Crystal & Space group & Theory & Result \\
\hline
Cr4Ga & I4/m, no. 87 & DFT (PBEsol) & single-crystal elastic constant C33 412.4 GPa; single-crystal elastic constant C44 135.4 GPa; Hill-averaged Poisson ratio 0.281; longitudinal wave velocity of the polycrystalline aggregate 7.187 km s⁻¹; polycrystalline transverse sound velocity 3.964 km s⁻¹; Θ_D (elastic) 580.6 K \\
Ti3W3Al2C4 & P3m1, no. 156 & HSE06 hybrid DFT & single-crystal elastic constant C33 375.1 GPa; single-crystal elastic constant C44 153.5 GPa; Hill-averaged Poisson ratio 0.237 \\
Ti3Ta3GeSi2 & P-62m & HSE06 hybrid DFT & single-crystal elastic constant C33 269.0 GPa; single-crystal elastic constant C44 119.4 GPa; maximum phonon frequency at Γ (simulation cell) 436.9 1/cm; Hill-averaged Poisson ratio 0.280; longitudinal wave velocity of the polycrystalline aggregate 5.829 km s⁻¹; polycrystalline transverse sound velocity 3.224 km s⁻¹ \\
SrRu2SiP & I4mm, no. 107 & DFT (PBEsol) & single-crystal elastic constant C33 94.25 GPa; single-crystal elastic constant C44 75.41 GPa; Hill-averaged Poisson ratio 0.184; longitudinal wave velocity of the polycrystalline aggregate 5.415 km s⁻¹; polycrystalline transverse sound velocity 3.368 km s⁻¹; Θ_D (elastic) 427.4 K \\